Calculations on Te-site-doped CdTe (F-43m) with 9.0×10²⁰ N atoms per cm³ (6.25% of that sublattice) (ordered doping with neutral centers, lattice parameters constrained to undoped r2SCAN+rVV10 values, excluding spin-orbit coupling) with TASK on r2SCAN geometries (remark: not checked against measurements) yield a Fermi level below the valence band edge (undoped host with as many holes in rigid bands) of 0.199 eV and a density of states at the Fermi level (undoped host with as many holes in rigid bands) of 7.1e+21 per eV per cm³.
With LAK on r2SCAN geometries, we obtain for InSb (F-43m) with Mg on 6.25% of the In sites (9.0×10²⁰ cm⁻³) (periodic array of neutral dopants, at the undoped r2SCAN+rVV10 lattice, no spin-orbit coupling) (remark: not checked against measurements) a Fermi level below the valence band edge (undoped host with as many holes in rigid bands) of 0.305 eV and a density of states at the Fermi level (undoped host with as many holes in rigid bands) of 4.9e+21 per eV per cm³.